{"formula": "monoclinic ScPdP", "sg": "P21/m, no. 11", "xc": "DFT-r2SCAN", "electron occupation of the 3d subshell per scandium atom": 1.9, "occupied Sc 3d band center relative to the Fermi level [eV]": -2.94, "electron occupation of the 4d subshell per palladium atom": 9.3, "occupied Pd 4d band center relative to the Fermi level [eV]": -3.99, "electron occupation of the 3p subshell per phosphorus atom": 4.0, "occupied P 3p band center relative to the Fermi level [eV]": -4.34}